Computed values

HSE06 gives a (110)-oriented surface of Hf3Fe2Cu (space group #123) (4.4 Å slab) a calculated band-gap energy of 0.00 eV.